Task: estimate the N12 result for NaCuMnSe₂ (Cm, #8) (+1.6% biaxial strain in the (001) plane).
Answer: magnetic moment 0.00 μB per atom

Q: What does WC give for Fe₃Co₂PdNi₆ (Pm, #6)?
A: The magnetic moment is 1.25 μB per atom.

Task: estimate the DFT-r2SCAN result for LaCr₂Ga₂ (I4/mmm, #139).
Answer: magnetic moment 0.00 μB per atom

Q: What does HSE06+D3(BJ) give for HfZrVTe₆ (Cm, #8) (spins alternating (110) planes)?
A: The magnetic moment is 0.00 μB per atom.

Q: What does DFT-HSE06 give for NiGa2O4 (Imma)?
A: The magnetic moment is 0.29 μB per atom.

Task: estimate the DFT-PBEsol result for MnPdNiGa (I4̄m2, #119).
Answer: magnetic moment 1.01 μB per atom

Q: What does PBEsol+D3(BJ) give for CuSiO₃ (Pmma, #51) (-0.8% biaxial strain in the (001) plane) (remark: not the ground state)?
A: The magnetic moment is 0.20 μB per atom.

Task: estimate the DFT (LDA) result for Fe₃Ir (P4/mmm, #123) (+3.6% biaxial strain in the (001) plane).
Answer: magnetic moment 2.15 μB per atom

Q: What does DFT-r2SCAN give for Cs₂IrCl₄IBr (I4mm, #107)?
A: The magnetic moment is 0.11 μB per atom.

Q: What does revTPSS give for LiMnAs (P4/nmm, #129) (remark: not the ground state)?
A: The magnetic moment is 0.98 μB per atom.

Q: What does DFT-PBEsol give for Mn₅B₂Ga (I4/mcm, #140)?
A: The magnetic moment is 0.82 μB per atom.

Task: estimate the revTPSS result for MnRh₂WO₈ (Cmmm, #65) (-3.6% biaxial strain in the (100) plane).
Answer: magnetic moment 0.25 μB per atom

Q: What does rMGGAC give for FePd2Cu (I4/mmm) (spins parallel)?
A: The magnetic moment is 0.98 μB per atom.

Q: What does DFT-r2SCAN give for FeCoCd (P3m1, #156) (on the lattice of FeCoIn)?
A: The magnetic moment is 1.48 μB per atom.

Q: What does DFT (LDA) give for Ca₂RhZnO₆ (C2/m, #12) (at 10 GPa)?
A: The magnetic moment is 0.15 μB per atom.

Q: What does DFT (LDA) give for Fe₃Pd₄ (C2/m, #12)?
A: The magnetic moment is 1.41 μB per atom.

Task: estimate the DFT-HSE06 result for MgMoF₆ (P3̄1c, #163) (+0.8% biaxial strain in the (0001) plane).
Answer: magnetic moment 0.25 μB per atom

Task: estimate the DFT-r2SCAN result for Fe₂Pt₆CuAg (Cm, #8).
Answer: magnetic moment 0.82 μB per atom

Task: estimate the WC result for Mn₃FeHg₂Al₂ (Fmmm, #69) (on the lattice of Mn3FeZn2Al2).
Answer: magnetic moment 1.17 μB per atom

In experiments on unstrained Fe2B (I4/mcm), the saturation moment per atom is 1.27 μB (0 K, absolute saturation).
Q: What does r2SCAN+rVV10 give for Fe₂B (I4/mcm, #140) (+2.4% biaxial strain in the (001) plane, other dimensions held)?
A: The magnetic moment is 1.58 μB per atom.

Q: What does N12 give for Ag₂Li₂MoO₄ (C2/m, #12) (on the lattice of Na2Li2MoO4)?
A: The magnetic moment is 0.08 μB per atom.

Task: estimate the DFT-PBEsol result for Fe₃Ir₃Co₈ (Cmmm, #65) (-3% uniaxial strain along [010]).
Answer: magnetic moment 1.35 μB per atom

Q: What does DFT-PBEsol give for ScHf₂Fe₉ (R3̄m, #166) (-1.5% uniaxial strain along [0001])?
A: The magnetic moment is 1.06 μB per atom.

Task: estimate the DFT (LDA) result for paramontroseite VO₂ (+1% uniaxial strain along [001]).
Answer: magnetic moment 0.33 μB per atom